{"compound": "BaZn2Si2O7", "space_group": "Cmcm", "system": "neutral Si vacancy, Si-rich", "method": "DFT (r2SCAN)", "total magnetic moment change ΔM [Bohr magnetons]": 0.0}
{"compound": "LaRu2Al2B (101)", "space_group": "P4/mmm", "system": "outermost layer Al, subsurface LaRu", "method": "DFT (r2SCAN)", "work function [eV]": 3.67}